Computed values

| formula | space group | case | theory | remark | volume [A^3/atom] |
|---|---|---|---|---|---|
| BrSeV | P2₁/m | at 4 GPa | PET-OMat-S+D3(BJ) (machine-learned potential) | doubtful: it relaxed to a cell whose proportions differ from the given one's by over 8% | 18.9 |
| Sc2RuNi | P4/mmm | - | vdW-DF-cx | - | 15.7 |
| As₂B₃Sb | Imm2 | - | PET-OMat-S (machine-learned potential) | - | 15.4 |
| Cr₂Ir₅Ru | I4/mmm | - | PET-OMat-S (machine-learned potential) | - | 13.8 |
| NSi₃ | P6₃22 | - | HSE06 | - | 12.1 |
| AuIrS₂ | R-3m | under uniaxial strain of -1% in the [0001] direction | HSE06 | - | 19.2 |
| Na2CaPbBr6 | R3 | - | vdW-DF | - | 34.6 |
| Lu3HfPd4 | Cm | - | PBEsol | - | 19.6 |